| compound | system | functional | remark | result |
|---|---|---|---|---|
| glassy In2O3 | O atom (of a hydroxyl; neighbours In at 2.15 Å (which has 6 O), In at 2.25 Å (6 O), In at 2.27 Å (6 O); H at 0.992 Å; 0.99 Å from the defect) at interstitial H (charge +1; as a hydroxyl; nearest metals In at 2.6 Å, In at 2.6 Å, In at 2.6 Å, In at 2.7 Å and In at 2.8 Å), 1 eV broadening, energy scale calibrated to ZnO's measured peak | r2SCAN with half a core hole | such values missed their lab check; a learned potential made the glass | O K-edge XANES onset energy at σ = 0.25 Mb 533.50 eV; centre of gravity of the oxygen K-edge X-ray absorption spectrum over 528–548 eV 540.01 eV; O K-edge XANES peak energy (peak 1 of 3) 535.0 eV; energy position of oxygen K-edge XANES peak 2 of 3 539.1 eV; energy of the 3rd of 3 absorption maxima at the oxygen K edge 541.1 eV |
| amorphous In-Zn oxide (In:Zn = 1:2) | O atom (neighbours Zn at 1.96 Å (which has 4 O), Zn at 1.97 Å (4 O), Zn at 1.99 Å (4 O), Zn at 2.04 Å (4 O)), defect-free, quenched sample 2, rearranged to a lower form, 1 eV broadening, energy scale calibrated to ZnO's measured peak | LAK with a full core hole on r2SCAN geometries | such values missed their lab check; a learned potential made the glass | O K-edge XANES onset energy at σ = 0.25 Mb 532.13 eV; centre of gravity of the oxygen K-edge X-ray absorption spectrum over 528–548 eV 538.62 eV; O K-edge XANES peak energy (peak 1 of 2) 534.4 eV; energy position of oxygen K-edge XANES peak 2 of 2 539.4 eV |